Simulation summary

SCAN predicts that In$_4$AsN$_3$ (P-43m, No. 215) (remark: doubtful: it includes the strain energy of another functional's geometry) has an energy of mixing from InAs and InN in the F-43m structure of 186.4 meV/atom.